DFT results

Q: What does r²SCAN+rVV10 give for Rb₃CrNp₂S₆ (space group C2/m)?
A: The mh* (∥ b) is 1.8 mₑ and the hole effective mass along the a axis is 2.0 mₑ.

Q: What does r²SCAN+rVV10 give for Ag₃InGa₈Se₁₄ (space group Cm)?
A: The hole effective mass along [101̄] is 0.45 mₑ, the effective mass of holes at an angle of 17° to [101] is 5.3 mₑ and the mh* (∥ b) is 5.9 mₑ.

Task: estimate the r²SCAN+U result for NiPaIrO₆ (space group P4₂nm).
Answer: in-plane (ab) hole effective mass 4.1 mₑ and hole effective mass along c 3.5 mₑ

Q: What does r²SCAN+rVV10 give for HgAl₂Te₃Se (space group P1)?
A: The hole effective mass at 19° from the normal to the ac plane is 0.44 mₑ, the mh* (15° from a) is 0.87 mₑ and the effective mass of holes at an angle of 11° to [11̄1] is 2.5 mₑ.

Task: estimate the r2SCAN result for CaMg₂WN₄ (space group Pmn2₁).
Answer: hole effective mass along the a axis 2.9 mₑ, mh* (∥ b) 3.0 mₑ and hole effective mass along c 5.2 mₑ

Task: estimate the r2SCAN result for YWN3 (space group P21/m).
Answer: mh* (5° from a) 0.84 mₑ, mh* (∥ b) 1.1 mₑ and hole effective mass mh* at 5° from the (001) normal 1.7 mₑ

Task: estimate the r²SCAN+rVV10 result for C₁₄H₁₆MnN₂O₆ (space group P2₁/c).
Answer: effective mass of holes at 9° to the bc-plane normal 33 mₑ

Q: What does r²SCAN+rVV10 give for Zr(NH₃)F₄ (space group P1̄)?
A: The effective mass of holes at 14° to the bc-plane normal is 1.1 mₑ, the effective mass of holes at an angle of 19° to [11̄1̄] is 4.4 mₑ and the hole mass mh at 17° off the b-axis is 6.0 mₑ.

Q: What does r2SCAN give for CsCu(SO₄)₂ (space group P1̄)?
A: The hole mass mh at 4° off the b-axis is 4.3 mₑ and the effective mass of holes at 5° to the bc-plane normal is 10 mₑ.

Task: estimate the r²SCAN+rVV10 result for CdSbI (space group P2₁/m).
Answer: hole effective mass along the a axis 0.21 mₑ, mh* (∥ b) 2.4 mₑ and effective hole mass along the ab-plane normal 5.8 mₑ

Task: estimate the r²SCAN+rVV10 result for C₉H₇ClN₂O₂ (space group P1̄).
Answer: mh* (5° from a) 1.0 mₑ and hole mass mh at 3° off the b-axis 12 mₑ

Q: What does r²SCAN+rVV10 give for MoTeS (space group P6₃mc)?
A: The in-plane (ab) hole effective mass is 0.79 mₑ and the hole effective mass along c is 1.8 mₑ.